Computed values

Task: estimate the DFT-PBEsol result for GaInN3Sc in P3m1.
Answer: formation energy -0.64 eV per atom

Task: estimate the BLYP result for a neutral Cu-on-Ru antisite in RuCuAl4 in R-3m (24-atom cell).
Answer: density of states within about 0.4 eV of the Fermi level 0.383 states/eV per atom